Calculated properties

We ran vdW-DF-cx on tetragonal Al3 Au1 In2 Se8 (P-4, #81) and found that its mean electron effective mass is 0.15 m_e.

We ran PBEsol+D3(BJ) on trigonal Ag1 Br6 Rb1 Si1 (P312, #149) and found that its mean electron effective mass is 0.66 m_e.

We ran MS-PBEl on cubic Na1 O6 Ra2 Re1 (Fm-3m, #225) and found that its mean electron effective mass is 1.02 m_e.

We ran vdW-DF-C09 on orthorhombic Ag2 Ge1 O4 Pb1 (I222, #23) (under an applied pressure of 12 GPa) and found that its mean electron effective mass is 0.70 m_e.

We ran BLYP on monoclinic Cd3 S1 Se6 Zn4 (Cm, #8) and found that its mean electron effective mass is 0.09 m_e.

When hexagonal ScBr3 (scandium bromide) (P63/m, #176) is calculated with PBEsol+SOC (remark: doubtful), the mean electron effective mass is 1.32 m_e.

When rhombohedral B2 Ni1 O6 Si1 (R-3, #148) is calculated with DFT (PBEsol) (remark: doubtful), the mean electron effective mass is 3.22 m_e.

We ran DFT (PBEsol) on In4AlP4As (I-4m2) and found that its mean electron effective mass is 0.07 m_e.

When orthorhombic Cl2 Cr1 F1 (Immm, #71) (biaxial ε∥ = +2%, (001) plane) is calculated with rev-vdW-DF2 (remark: doubtful), the mean electron effective mass is 1.05 m_e.

We ran TASK on monoclinic Cu2 Ge1 Pb1 S2 Se2 (C2, #5) and found that its mean electron effective mass is 1.48 m_e.

We ran rVV10 on monoclinic tetrathiafulvalene (C6H4S4) (under an applied pressure of 0.5 GPa) (remark: doubtful) and found that its mean electron effective mass is 1.42 m_e.

When RbK2Cu3P2 (R-3m) is calculated with DFT-LDA, the mean electron effective mass is 0.41 m_e.

We ran DFT (r2SCAN) on hexagonal Ba1 O4 Pb3 (P-62c, #190) and found that its mean electron effective mass is 0.34 m_e.

When rhombohedral Cu2 Nb1 O6 V1 (R3, #146) (-4.5% uniaxial strain parallel to [0001]) is calculated with mBJ (remark: doubtful), the mean electron effective mass is 2.55 m_e.

When tetragonal Cl6 K1 Rb1 Ti1 (I-4, #82) (cell parameters taken from RbKZrCl6) is calculated with HLE16 (remark: doubtful), the mean electron effective mass is 6.51 m_e.

We ran DFT (r2SCAN) on rhombohedral Be1 Mg3 S2 Se2 (R3m, #160) and found that its mean electron effective mass is 0.27 m_e.